Calculated properties

At the DFT-r2SCAN level, LiSrHg$_{2}$ (Fm$\bar{3}$m, cubic) shows an α$_{sol}$ (flat surface) of 22 %, a localised surface plasmon Q factor (−ε$_{1}$/ε$_{2}$) for 800 nm light of 4.13, a R(800 nm) of 90 %, a T$_{vis}$ (daylight, 10 nm thick film) of 66 %, a polarization contrast in reflectance at 800 nm of 0 points and a middle principal plasma frequency normalised by the highest of 1.

According to r2SCAN+rVV10, ZrCuSiAs-type LaZnAsO has a conduction-band density of states effective mass of 0.33 mₑ, a lightest principal electron mass of 0.18 mₑ, a m*$_{e}$ along the heaviest axis of 1.15 mₑ, an energy separation to the next conduction band at the CBM of 0.76 eV, a m*$_{DOS}$,h of 1.50 mₑ and a hole effective mass in the lightest direction of 0.31 mₑ.

According to r2SCAN, from the Fermi surface, TiMoB4 (P6/mmm) has a direction-averaged plasma frequency of 6.40 eV.

At the r2SCAN+rVV10 level, Na$_{4}$CuAuAs$_{2}$ (C2/m, monoclinic) shows a mean atomic volume of 21.0 Å³ per atom.

At the DFT-r2SCAN level, ThBeGe (P$\bar{6}$m2, hexagonal) shows a density ρ of 8.84 g/cm3, an energy relative to competing phases of 9 meV per atom, an E$_{coh}$ of 5.24 eV per atom and a total DOS at the Fermi energy of 0.16 per eV per atom.

At the r2SCAN+rVV10 level, LiScTe2 (P-3m1) shows a Γ$_{4ph}$/Γ$_{total}$ of heat-carrying phonons at 300 K (r2SCAN, BTE) of 9 % and a phonon thermal conductivity κ$_{ph}$ in the direction where it is highest, from the Boltzmann equation with r2SCAN at 300 K of 3.38 W m⁻¹ K⁻¹.

At the DFT-HSE06 level, TlF (Pbcm) shows a calculated min. direct gap of 3.84 eV.

At the r2SCAN+rVV10 level, NbO$_{2}$I (Pnma, orthorhombic) shows a lowest optical phonon frequency of 18 cm-1, a highest zone-centre phonon wavenumber with the longitudinal-optical (LO) correction of 849 cm-1, a total width of the hyperbolic bands of 434 cm-1 and a lowest polar phonon frequency of 78 cm-1.

At the r2SCAN+rVV10 level, Cs$_{2}$TlSbI$_{6}$ (I4/m, tetragonal) shows a CBM effective mass of 0.20 mₑ.

According to DFT-HSE06, AgSbI$_{4}$ (Cmcm, orthorhombic) has a calculated min. direct gap of 1.81 eV.

At the a sum over the Fermi surface (r2SCAN on LDA's structure, without spin-orbit coupling) level, Nb2Te (P4/mmm) shows a ρλ along the worst axis of 106.5 10⁻¹⁶ Ω m² and a signed spin polarisation of the current (majority +, minority −) of 0.0 %.

According to an optimally tuned hybrid (PBE-based, with a spin-orbit correction), Ca3PbSe4 (I4/mmm) has a min. direct gap minus E$_{g}$ (optimally tuned hybrid DFT) of 0.00 eV.

According to r2SCAN, of the electrons alone, at long wavelengths, PbLa$_{2}$Se$_{4}$ (I$\bar{4}$2d, tetragonal) has a refractive index anisotropy (Δn) of 0.070 and a refractive index n of 3.116.

At the DFT-r2SCAN level, RbTaMoO$_{6}$ (P4$_{1}$, tetragonal) shows a magnetic moment per atom of 0.00 μB per atom.

At the r2SCAN+rVV10 level, PbGaI$_{5}$ (P4/n, tetragonal) shows a calculated bandgap of 2.10 eV.

According to r2SCAN+rVV10, silicon monotelluride (Cmc2$_{1}$, orthorhombic) has an E$_{f}$ of -0.02 eV per atom.

According to r2SCAN, for the best-conducting or the mean polarisation, AgIBr (P$\bar{1}$, triclinic) has a lowest plasmon energy (best-conducting or mean polarization) of 2.98 eV.

At the DFT-HSE06 level, RaPoO$_{3}$ (R3c, rhombohedral) shows a mean atomic volume of 18.3 Å³ per atom.

According to linear response in r2SCAN, RaBaPt (R3m) has an e-ph coupling parameter λ from the r²SCAN meta-GGA of 0.14.

According to DFT-r2SCAN, Li$_{2}$TiMoSi$_{4}$ (P4/mmm, tetragonal) has a mean atomic volume of 13.0 Å³ per atom.

According to DFT-HSE06, TlCuI$_{2}$ (I4/mcm, tetragonal) has a calculated min. direct gap of 1.50 eV.

At the Boltzmann equation in PET-MAD, on a structure that the potential relaxed and DFT didn't level, AuNa3Te2 (No. 167) (temperature: 300) shows a relative coherence contribution to the lattice thermal conductivity at 300 K (BTE, machine-learned potential) of 10 %, a relative contribution of four-phonon processes to the scattering of heat-carrying modes at 300 K, from the Boltzmann transport equation with a machine-learned potential of 15 % and a Λ$_{50}$ at 300 K (phonon BTE, MLIP) of 24.6 nm.

At the r2SCAN+rVV10, averaged at 300 K level, InSb$_{2}$Se$_{4}$Br (C2/m, monoclinic) shows a mean hole effective mass m$_{h}$* of 0.80 mₑ.

At the r2SCAN+D4 level, GaAlTe2 (I4cm) shows an E$_{f}$ of -0.34 eV per atom.